Calculated properties

tungstenite (WS2) [P6_3/mmc], pair made of a carbon atom occupying a sulfur lattice site and a sulfur vacancy defect (C_S–Vac_S), 2H polytype, at the measured lattice, charge -1, Cs but nearly C3v symmetry, atom: the defect's C, with 3 W as neighbours | DFT-r2SCAN | largest eigenvalue of the on-site force-constant matrix (all other atoms held fixed): 25.7 eV/Å² | self-force constant along the middle principal axis with the rest of the lattice frozen: 25.3 eV/Å² | minimum principal value of the onsite force-constant tensor Φ_ii (all other atoms clamped): 12.0 eV/Å²
ordered Hf0.5Zr0.5O2 [Pc], pair made of a carbon atom occupying an oxygen lattice site and a silicon atom occupying a hafnium lattice site (C_O–Si_Hf), polar orthorhombic phase, Hf and Zr in alternate (001) planes, charge +2, at a 4-fold site of O, C1 symmetry, atom: the defect's C, with 2 O, 1 Si and 2 Zr as neighbours | DFT-r2SCAN | largest eigenvalue of the on-site force-constant matrix (all other atoms held fixed): 34.1 eV/Å² | self-force constant along the middle principal axis with the rest of the lattice frozen: 20.8 eV/Å² | minimum principal value of the onsite force-constant tensor Φ_ii (all other atoms clamped): 16.3 eV/Å²
ZB GaAs, pair made of a boron atom occupying a gallium lattice site and a copper atom occupying a gallium lattice site (B_Ga–Cu_Ga), charge -2, Cs symmetry, atom: the defect's B, with 4 As as neighbours | DFT-r2SCAN | largest eigenvalue of the on-site force-constant matrix (all other atoms held fixed): 10.1 eV/Å² | self-force constant along the middle principal axis with the rest of the lattice frozen: 8.66 eV/Å² | minimum principal value of the onsite force-constant tensor Φ_ii (all other atoms clamped): 8.32 eV/Å²
diamond-cubic Ge, pair made of aluminum on a lattice site and a hydrogen interstitial (Al_Ge–H_i), at the measured lattice, charge 0, Cs symmetry, atom: the defect's Al, with 1 H and 3 Ge as neighbours | DFT-r2SCAN (remark: the cell may be too small) | largest eigenvalue of the on-site force-constant matrix (all other atoms held fixed): 13.1 eV/Å² | self-force constant along the middle principal axis with the rest of the lattice frozen: 13.1 eV/Å² | minimum principal value of the onsite force-constant tensor Φ_ii (all other atoms clamped): 8.05 eV/Å²
h-BN [P63/mmc], B on N's site next to interstitial H, at the measured lattice, charge 0, Cs symmetry, atom: the defect's B, with 1 H and 3 B as neighbours | DFT-r2SCAN | largest eigenvalue of the on-site force-constant matrix (all other atoms held fixed): 42.2 eV/Å² | self-force constant along the middle principal axis with the rest of the lattice frozen: 41.2 eV/Å² | minimum principal value of the onsite force-constant tensor Φ_ii (all other atoms clamped): 10.8 eV/Å²
zinc blende BAs, pair made of a carbon atom occupying an arsenic lattice site and a hydrogen interstitial (C_As–H_i), charge 0, C3v symmetry, atom: the defect's C, with 1 H and 3 B as neighbours | DFT-r2SCAN | largest eigenvalue of the on-site force-constant matrix (all other atoms held fixed): 20.4 eV/Å² | self-force constant along the middle principal axis with the rest of the lattice frozen: 20.3 eV/Å² | minimum principal value of the onsite force-constant tensor Φ_ii (all other atoms clamped): 20.3 eV/Å²
cubic Sc2O3 [Ia-3], N on O's site next to a vacancy of Sc, charge +1, C1 symmetry, atom: the defect's N, with 2 O and 2 Sc as neighbours | DFT-r2SCAN | largest eigenvalue of the on-site force-constant matrix (all other atoms held fixed): 35.3 eV/Å² | self-force constant along the middle principal axis with the rest of the lattice frozen: 23.9 eV/Å² | minimum principal value of the onsite force-constant tensor Φ_ii (all other atoms clamped): 2.31 eV/Å²
cubic Y2O3, pair made of an aluminum atom occupying an yttrium lattice site and a fluorine atom occupying an oxygen lattice site (Al_Y–F_O), charge +1, C1 symmetry, atom: the defect's F, with 3 Y and 2 O as neighbours | DFT-r2SCAN | largest eigenvalue of the on-site force-constant matrix (all other atoms held fixed): 11.6 eV/Å² | self-force constant along the middle principal axis with the rest of the lattice frozen: 5.88 eV/Å² | minimum principal value of the onsite force-constant tensor Φ_ii (all other atoms clamped): 2.87 eV/Å²
molybdenite (MoS2) [P6_3/mmc], pair made of a carbon atom occupying a sulfur lattice site and a fluorine atom occupying a sulfur lattice site (C_S–F_S), 2H polytype, at the measured lattice, charge 0, C3v symmetry, atom: the defect's F, with 3 Mo and 1 C as neighbours | DFT-r2SCAN | largest eigenvalue of the on-site force-constant matrix (all other atoms held fixed): 9.82 eV/Å² | self-force constant along the middle principal axis with the rest of the lattice frozen: 2.63 eV/Å² | minimum principal value of the onsite force-constant tensor Φ_ii (all other atoms clamped): 2.54 eV/Å²
CaF2 [Fm-3m], O on F's site next to O on F's site, charge +2, Cs but nearly C2v symmetry, atom: one of the defect's two O, with 1 O and 2 Ca as neighbours | DFT-r2SCAN | largest eigenvalue of the on-site force-constant matrix (all other atoms held fixed): 67.3 eV/Å² | self-force constant along the middle principal axis with the rest of the lattice frozen: 7.00 eV/Å² | minimum principal value of the onsite force-constant tensor Φ_ii (all other atoms clamped): 0.79 eV/Å²
HfO2 [Pca21], C on O's site next to Si on Hf's site, charge -2, at a 4-fold site of O, C1 symmetry, atom: the defect's Si, with 3 O and 1 C as neighbours | DFT-r2SCAN | largest eigenvalue of the on-site force-constant matrix (all other atoms held fixed): 31.1 eV/Å² | self-force constant along the middle principal axis with the rest of the lattice frozen: 27.8 eV/Å² | minimum principal value of the onsite force-constant tensor Φ_ii (all other atoms clamped): 19.0 eV/Å²
monoclinic Ga2O3, pair made of a silicon atom occupying a gallium lattice site and an oxygen self-interstitial (Si_Ga–O_i), charge -1, at a 4-fold site of Ga, C1 symmetry, atom: the defect's Si, with 5 O as neighbours | DFT-r2SCAN (remark: the structure may be metastable in r2SCAN) | largest eigenvalue of the on-site force-constant matrix (all other atoms held fixed): 37.2 eV/Å² | self-force constant along the middle principal axis with the rest of the lattice frozen: 34.0 eV/Å² | minimum principal value of the onsite force-constant tensor Φ_ii (all other atoms clamped): 28.7 eV/Å²